Compound; Symmetry; Theory; Result
TiAmSi3O9; P-6c2; r2SCAN+U; "electrons per atom (filled shells, Si 3p) 0.9; band centre from the Fermi level (filled shells, Si 3p) -7.94 eV; electrons per atom (filled shells, O 2p) 5.1; band centre from the Fermi level (filled shells, O 2p) -6.16 eV"
Pd4Si; Cmmm; DFT (r2SCAN); "electrons per atom (filled shells, Pd 4d) 9.3; band centre from the Fermi level (filled shells, Pd 4d) -2.93 eV; electrons per atom (filled shells, Si 3p) 2.6; band centre from the Fermi level (filled shells, Si 3p) -4.55 eV"
Au2Mg4Ca; P4_2/mnm; DFT (r2SCAN); bulk modulus 56 GPa
Al5Ga; Cmmm; DFT (r2SCAN); "width of hyperbolic range 0.00 eV; mean interband ε2 from 800 to 2500 nm 60"